formula  symmetry  system  theory  remark  conduction band minimum below the vacuum level [eV]  lab value
Sr4MgZnN4  Cmmm  (100) surface, 8.1 Å film  DFT-r2SCAN  -  2.70  -
Sb2S2BrI  -  Se substituting for I in a sheet, 16.7% Se  DFT-PBE  doubtful  5.34  -
Hf2N2O (101)  #139  d_slab = 7.4 Å  DFT-r2SCAN  -  2.18  -
ordered Cd0.25Zn0.75O (11-20)  #156  d_slab = 5.0 Å  DFT-PBE  -  4.60  -
alpha-germanium(II) telluride (11-20)  -  d_slab = 8.5 Å  DFT-PBE  -  4.07  GeTe (R3m): electron affinity = 4.2 eV (2e+20 carriers per cm³, from Al-Al2O3-GeTe junction, tunnelling)
Sn3MgO4  #25  ultrathin sheet, 2-layer  r²SCAN+D3(BJ)  doubtful  3.74  -
ordered AgI0.5Br0.5 (100)  #129  d_slab = 4.3 Å  DFT-PBE  -  3.70  -
rubidium fluoride (RbF)  -  (001) slab, ~11 Å thick, outermost Rb replaced by K  DFT (LDA)  -  1.10  -
zircon-type yttrium orthoarsenate (110)  -  d_slab = 10.0 Å  MS2  -  3.76  -
ordered In0.5Ga0.5N (11-20)  #156  d_slab = 6.7 Å  PBE+D3(BJ)  -  4.34  -
rhombohedral chromic chloride  -  ultrathin sheet, 2-layer  rev-vdW-DF2  -  5.04  -
BaSrNF  R3m  (11-20) surface, 5.8 Å film  DFT-PBE  -  1.80  -